Within LDA, Pd7Au3Zn2 [Fmmm] is found to have a density of states within about 0.4 eV of the Fermi level of 0.722 states/eV per atom.

Mg substituting for Ge in Ni2Ge [P63/mmc] (1 in 12) was studied in HSE06 (remark: doubtful: a missing or small moment may come from starting with too little spin, or none), where its density of states within about 0.4 eV of the Fermi level equals 0.390 states/eV per atom.

Within MS-PBEl, TaTi2Sn2Se10 [C2/m] is found to have a density of states within about 0.4 eV of the Fermi level of 0.294 states/eV per atom.

Within PBEsol, AgAl₄Pt₃Sr₂ [P4̄m2] is found to have a density of states within about 0.4 eV of the Fermi level of 0.553 states/eV per atom.

Within HSE06, Ga₅MnSc₆ [Immm] is found to have a density of states within about 0.4 eV of the Fermi level of 0.285 states/eV per atom.

Niobium on the germanium site (Nb_Ge) in A15-type GeV₃ (1 out of 8) was studied in HSE06, where its density of states within about 0.4 eV of the Fermi level equals 0.730 states/eV per atom.

Ba₂CoMn₂NiP₄ [C222] was studied in PBEsol, where its density of states within about 0.4 eV of the Fermi level equals 0.547 states/eV per atom, its shear modulus (Hill average) equals 62.02 GPa, its Young's modulus (Hill average) equals 153.3 GPa, its highest zone-centre vibration of the computed cell equals 423.6 cm⁻¹, its energy of mixing from BaMnCoP2 and BaMnNiP2 in the I-4m2 structure equals -7.135 meV/atom and its Poisson's ratio (Hill average) equals 0.236.

Within r2SCAN-L, a neutral interstitial oxygen atom (Oᵢ) in AuScSi [P6̄m2] (supercell of 24 atoms) (remark: doubtful: the average over energy may be far from the value at the Fermi level itself, and can even change the other way) is found to have a density of states within about 0.4 eV of the Fermi level of 0.422 states/eV per atom.

Within PBEsol, lead on the tin site (Pb_Sn) in Au₂Mg₄Sn [R3̄m] (1 out of 4) is found to have a density of states within about 0.4 eV of the Fermi level of 0.339 states/eV per atom.

Within PBEsol, a neutral Pu-on-Pt antisite in PuPt2 [Fd-3m] (24-atom cell) is found to have a density of states within about 0.4 eV of the Fermi level of 2.356 states/eV per atom, a spin polarisation near the Fermi level of 80.78 %, a net spin moment of the cell of 48.16 μB and a largest spin moment on one atom of 5.058 μB.

Within optB88-vdW, antimony on the tin site (Sb_Sn) (site 2 of 4) in Ge₅SiSn₄ [Cm] (1 out of 12) is found to have a density of states within about 0.4 eV of the Fermi level of 0.154 states/eV per atom.

Within r2SCAN+SOC, LaCoAl6 [P4/mmm] is found to have a density of states within about 0.4 eV of the Fermi level of 0.380 states/eV per atom.

Within r2SCAN, N substituting for C (next to 6 Zr) in HfZr3Al2C2 [P3m1] (1 in 8) is found to have a density of states within about 0.4 eV of the Fermi level of 0.321 states/eV per atom.

Within HSE12, V5W4 [P-3m1] is found to have a density of states within about 0.4 eV of the Fermi level of 0.699 states/eV per atom.

Within HSE12s, Zr3MoRh2 [P-3m1] is found to have a density of states within about 0.4 eV of the Fermi level of 0.410 states/eV per atom.

Within r2SCAN, MgNiAu6 [P4/mmm] is found to have a density of states within about 0.4 eV of the Fermi level of 0.441 states/eV per atom.

Within HSE12, Zn substituting for Ge in Hf2Ge [I4/mcm] (1 in 8) is found to have a density of states within about 0.4 eV of the Fermi level of 0.357 states/eV per atom.

Within r2SCAN, molybdenum on the iron site (Mo_Fe) in Al₅FeHf [P4/mmm] (1 out of 4) is found to have a density of states within about 0.4 eV of the Fermi level of 0.418 states/eV per atom.

CaGePdZn₂ [C2] was studied in PBEsol, where its density of states within about 0.4 eV of the Fermi level equals 0.476 states/eV per atom.

Within GFN1-xTB (tight binding), nitrogen on the sulfur site (N_S) (site 2 of 4) in a sheet of Mo₃S₄Se₄Ta (1 out of 12) is found to have a density of states within about 0.4 eV of the Fermi level of 0.479 states/eV per atom.

Within r2SCAN, AsC₂SiTi₄ [P6̄m2] is found to have a density of states within about 0.4 eV of the Fermi level of 0.438 states/eV per atom.

Within r2SCAN+SOC, lead on the germanium site (Pb_Ge) (next to 6 Pd and 3 Ti) in GePdTi [P6̄2m] (16.7% Pb substitution) (remark: doubtful: the average over energy may be far from the value at the Fermi level itself, and can even change the other way) is found to have a density of states within about 0.4 eV of the Fermi level of 0.593 states/eV per atom.

Within r2SCAN+SOC, aluminum on the indium site (Al_In) in Ba₄In₂Zn [I4/mmm] (1 out of 8) is found to have a density of states within about 0.4 eV of the Fermi level of 0.886 states/eV per atom.

Within rVV10, arsenic on the selenium site (As_Se) (next to 1 V and 2 Zr) in Se₄VZr [P2/m] (25% As substitution) is found to have a density of states within about 0.4 eV of the Fermi level of 0.500 states/eV per atom, a net spin moment of the cell of 0.000 μB and a largest spin moment on one atom of 0.000 μB.